Computed values

tetragonal K2NaAlH2F4 in I4/mmm, #139 by r2SCAN+rVV10 => density 2.66 g/cm³, energy above competing phases 14 meV/atom, cohesive energy 3.94 eV/atom
hexagonal neodymium yttrium indium oxide Nd2YIn3O9 in P63cm, #185 by r2SCAN+rVV10 => density 6.56 g/cm³, energy above competing phases 14 meV/atom
tetragonal beryllium platinum sulfide BePt3S4 in P42/mmc, #131 by r2SCAN meta-GGA => density 8.48 g/cm³, energy above competing phases 21 meV/atom
tetragonal PtHgZn intermetallic in I4mm, #107 by r2SCAN+rVV10 => density 15.37 g/cm³, energy above competing phases 251 meV/atom, cohesive energy 3.02 eV/atom, states at Fermi level 0.38 per eV per atom
orthorhombic lanthanum copper oxide LaCuO3 in Cmce, #64, ISPIN = 1 by r2SCAN+U => density 5.96 g/cm³
Ba3SrHf4O12 in Im-3m by r2SCAN meta-GGA => density 8.09 g/cm³, energy above competing phases 11 meV/atom, cohesive energy 7.01 eV/atom
tetragonal lithium silver antimonide Li5AgSb2 in P-4m2, #115 by r2SCAN meta-GGA => density 4.50 g/cm³, energy above competing phases 7 meV/atom, cohesive energy 2.60 eV/atom
monoclinic Sr3LaBi3 intermetallic in C2, #5 by r2SCAN+rVV10 => density 6.73 g/cm³, energy above competing phases -31 meV/atom, cohesive energy 3.72 eV/atom
SrN2 in I4/mmm by r2SCAN+rVV10 => density 4.21 g/cm³, cohesive energy 4.58 eV/atom, states at Fermi level 0.057 per eV per atom
orthorhombic Ni2TaBO6 in Pnma, #62 by r2SCAN+U => density 6.87 g/cm³, energy above competing phases -2 meV/atom
cubic RhIrAl2 intermetallic in Fm-3m, #225 by r2SCAN meta-GGA => density 10.88 g/cm³, energy above competing phases -2 meV/atom, cohesive energy 6.04 eV/atom, states at Fermi level 0.29 per eV per atom
trigonal Hf6Te2S in P-3m1, #164 by r2SCAN meta-GGA => density 11.41 g/cm³, energy above competing phases 86 meV/atom, cohesive energy 5.81 eV/atom, states at Fermi level 0.29 per eV per atom
trigonal Li6Mg7Ni12Ta2O27 in P-3m1, #164 by r2SCAN+U => density 5.73 g/cm³, energy above competing phases 30 meV/atom
tetragonal GdYH2O2 in I-42d, #122 by r2SCAN meta-GGA => density 6.17 g/cm³, energy above competing phases 1 meV/atom, cohesive energy 5.54 eV/atom
tetragonal ScZr4Pd5Pt10 intermetallic in P4/m, #83 by revTPSS => density 15.21 g/cm³, states at Fermi level 0.11 per eV per atom
tetragonal zinc silicide Zn4Si in I4/m, #87 by r2SCAN meta-GGA => density 6.60 g/cm³, energy above competing phases 184 meV/atom, cohesive energy 1.92 eV/atom, states at Fermi level 0.27 per eV per atom